* orthorhombic BaBi2CaZn in Cmc21, No. 36: r2SCAN+rVV10 C11 80.9 GPa, C12 32.8 GPa, C13 19.5 GPa, C22 68.2 GPa, C23 15.1 GPa, C33 57.1 GPa
* orthorhombic F2Na5O4Tc in Amm2, No. 38: r2SCAN θ_CW -17 K
* monoclinic Cu2HfSSeTe in C2/m, No. 12: r2SCAN electron effective mass m_n* (density of states) 1.2 m0, CB effective density of states at 300 K 3.2e+19 cm⁻³, energy separation between the two lowest conduction bands 0.40 eV, effective mass of a hole (m*_h) 0.29 m0, hole density-of-states effective mass 0.57 m0, N_V (300 K) 1.1e+19 cm⁻³
* tetragonal GaIrRhTa in I-4m2, No. 119: r2SCAN Ta 5d electron count per atom (filled states) 3.8, occupied Ta 5d band centre relative to E_F -3.94 eV, Rh 4d electron count per atom (filled states) 8.3, occupied Rh 4d band centre relative to E_F -3.53 eV, Ir 5d electron count per atom (filled states) 7.9, occupied Ir 5d band centre relative to E_F -3.83 eV